Crystal, Case, Functional, Remark, "Hill bulk modulus, BH [GPa]", Shear modulus (Voigt–Reuss–Hill average) [GPa]
polar orthorhombic (Pca21) HfO2 with Sc on 3.12% of the cation sites and H on 1.56% of the anion sites, "stress-free, one quasi-random Hf31ScO63H cell", DFT (LDA), not checked against measurements, 236, 118
polar orthorhombic ZrO2 (space group 29) with cation-site Lu at 18.8% and compensating O vacancies on 4.69% of the O sublattice, "stress-free, one quasi-random Zr26Lu6O61 cell", DFT (LDA), not checked against measurements; the polar phase is strongly distorted, 209, 86
polar orthorhombic (Pca21) ZrO2 with Sc on 6.25% of the cation sites and Mo on 3.12% of the cation sites, "stress-free, one quasi-random Zr29Sc2MoO64 cell", DFT-r2SCAN, not checked against measurements, 175, 100
polar orthorhombic Hf0.5Zr0.5O2 (space group 29) with cation-site Nd at 18.8% and compensating O vacancies on 4.69% of the O sublattice, "stress-free, one quasi-random Hf13Zr13Nd6O61 cell", DFT-r2SCAN, not checked against measurements; the polar phase is strongly distorted, 190, 84
tetragonal (P42/nmc) ZrO2 with Si on 12.5% of the cation sites, "stress-free, one quasi-random Zr28Si4O64 cell", r²SCAN+rVV10, "not checked against measurements; the tetragonal cell is distorted, and is tetragonal only on average", 194, 51
P42/nmc Hf0.5Zr0.5O2 containing 1.56% uncompensated V_O per O site, "stress-free, one quasi-random Hf16Zr16O63 cell", r²SCAN+rVV10, not checked against measurements, 201, 73
polar orthorhombic ZrO2 (space group 29) with cation-site Co at 6.25% and compensating O vacancies on 3.12% of the O sublattice, "stress-free, one quasi-random Zr30Co2O62 cell", DFT-r2SCAN, not checked against measurements, 188, 91
polar orthorhombic (Pca21) HfO2 with Be on 9.38% of the cation sites and compensating vacancies on 4.69% of the O sites, "stress-free, one quasi-random Hf29Be3O61 cell", DFT-PBEsol, not checked against measurements; the polar phase is strongly distorted; a more distorted form of the stress-free polar phase is lower, 191, 83
polar orthorhombic HfO2 (space group 29) with cation-site In at 12.5% and compensating O vacancies on 3.12% of the O sublattice, "stress-free, one quasi-random Hf28In4O62 cell", DFT-r2SCAN, not checked against measurements, 203, 99
orthorhombic Pca2_1 HfO2 with La and Ce on 6.25% and 3.12% of the cation sites and compensating V_O on 1.56% of the O sites, "stress-free, one quasi-random Hf29La2CeO63 cell", r²SCAN+rVV10, not checked against measurements, 210, 104
polar orthorhombic (Pca21) Hf0.5Zr0.5O2 with uncompensated vacancies on 6.25% of the O sites, "stress-free, one quasi-random Hf16Zr16O60 cell", r²SCAN+rVV10, not checked against measurements, 200, 108
tetragonal (P42/nmc) ZrO2 with Sc on 3.12% of the cation sites and V on 3.12% of the cation sites, "stress-free, one quasi-random Zr30ScVO64 cell", r²SCAN+rVV10, not checked against measurements, 190, 67
polar orthorhombic Hf0.5Zr0.5O2 containing Si on 6.25% of cation sites and uncompensated V_O on 1.56% of O sites, "stress-free, one quasi-random Hf15Zr15Si2O63 cell", DFT-r2SCAN, "not checked against measurements; the polar phase is strongly distorted; uncertain, as one strain is very soft", 177, 68
"Sm-doped m-Hf0.5Zr0.5O2 (P21/c), 12.5 cat% Sm, with 3.12% compensating O vacancies", "stress-free, one quasi-random Hf14Zr14Sm4O62 cell", r²SCAN+rVV10, not checked against measurements, 180, 87
polar orthorhombic HfO2 (space group 29) with cation-site Tb at 12.5% and compensating O vacancies on 3.12% of the O sublattice, "stress-free, one quasi-random Hf28Tb4O62 cell", DFT-HSE06, not checked against measurements, 200, 92
"Ce-doped polar orthorhombic (Pca2_1) HfO2 with Ce on 12.5% of cation sites, the dopants filling adjacent cation planes normal to the polar phase's c axis in turn", "stress-free, Hf28Ce4O64 cell", DFT (LDA), not checked against measurements, 233, 108
"Gd/F co-substituted polar orthorhombic HfO2, Gd at 3.12% of the cation sublattice and F at 1.56% of the anion sublattice", "stress-free, one quasi-random Hf31GdO63F cell", DFT-HSE06, not checked against measurements, 217, 115
"polar orthorhombic (Pca21) Hf0.5Zr0.5O2 with Ca on 3.12% of the cation sites, compensating vacancies on 1.56% of the O sites and uncompensated vacancies on 3.12% of the O sites", "stress-free, one quasi-random Zr16Hf15CaO61 cell", DFT-PBEsol, not checked against measurements, 208, 98
C-doped monoclinic HfO2 (P21/c) with 12.5% of cation sites substituted, "stress-free, one quasi-random Hf28C4O64 cell", r²SCAN+rVV10, not checked against measurements, 171, 77
polar orthorhombic (Pca21) HfO2 with Ca on 3.12% of the cation sites and compensating vacancies on 1.56% of the O sites, "stress-free, one quasi-random Hf31CaO63 cell", DFT-r2SCAN, not checked against measurements, 215, 110
orthorhombic Pca2_1 Hf0.5Zr0.5O2 with Y and Ga on 6.25% and 6.25% of the cation sites and compensating V_O on 3.12% of the O sites, "stress-free, one quasi-random Hf14Zr14Y2Ga2O62 cell", DFT (LDA), not checked against measurements, 211, 85
"layer-doped t-HfO2 (P42/nmc, Si cation fraction 12.5%, adjacent cation planes parallel to the polar phase's bc plane filled in succession)", "stress-free, Hf28Si4O64 cell", r²SCAN+rVV10, "not checked against measurements; the tetragonal cell is distorted, and is tetragonal only on average", 192, 77
"polar orthorhombic (Pca21) ZrO2 with Y on 12.5% of the cation sites, Ti on 6.25% of the cation sites and compensating vacancies on 3.12% of the O sites", "stress-free, one quasi-random Zr26Y4Ti2O62 cell", DFT-HSE06, not checked against measurements; the polar phase is strongly distorted, 202, 89
"Y/F co-substituted polar orthorhombic ZrO2, Y at 6.25% of the cation sublattice and F at 3.12% of the anion sublattice", "stress-free, one quasi-random Zr30Y2O62F2 cell", DFT-PBEsol, not checked against measurements, 202, 99
t-phase HfO2 (space group P42/nmc) with 12.5 cation% In and 12.5 cation% Ta, "stress-free, one quasi-random Hf24In4Ta4O64 cell", r²SCAN+rVV10, "not checked against measurements; the tetragonal cell is distorted, and is tetragonal only on average", 165, 51
"Sr-doped m-Hf0.75Zr0.25O2 (P21/c), 3.12 cat% Sr, with 1.56% compensating O vacancies", "stress-free, one quasi-random Hf23Zr8SrO63 cell", r²SCAN+rVV10, not checked against measurements, 179, 96
monoclinic (P21/c) HfO2 with Y on 3.12% of the cation sites and Ta on 3.12% of the cation sites, "stress-free, one quasi-random Hf30YTaO64 cell", r²SCAN+rVV10, not checked against measurements, 186, 103
monoclinic (P21/c) ZrO2 with Al on 3.12% of the cation sites and F on 1.56% of the anion sites, "stress-free, one quasi-random Zr31AlO63F cell", r²SCAN+rVV10, not checked against measurements, 182, 85
tetragonal (P42/nmc) ZrO2 with Mg on 3.12% of the cation sites and Ta on 6.25% of the cation sites, "stress-free, one quasi-random Zr29Ta2MgO64 cell", r²SCAN+rVV10, not checked against measurements, 192, 60
polar orthorhombic (Pca21) HfO2 with Lu on 12.5% of the cation sites and Nb on 12.5% of the cation sites, "stress-free, one quasi-random Hf24Lu4Nb4O64 cell", DFT-PBEsol, not checked against measurements, 204, 106
Mg-doped tetragonal (P42/nmc) ZrO2 with Mg on 3.12% of cation sites and compensating vacancies on 1.56% of O sites, "stress-free, one quasi-random Zr31MgO63 cell", r²SCAN+rVV10, not checked against measurements, 184, 68
orthorhombic Pca2_1 Hf0.5Zr0.5O2 with Y and Sc on 6.25% and 6.25% of the cation sites and compensating V_O on 3.12% of the O sites, "stress-free, one quasi-random Hf14Zr14Y2Sc2O62 cell", DFT-HSE06, not checked against measurements; the polar phase is strongly distorted, 176, 79